Computed values

vdW-DF-cx run on In₃Na₅O₄ in C2/m finished: density of electronic states g(E) within roughly 0.4 eV on either side of the Fermi level = 0.156 states/eV per atom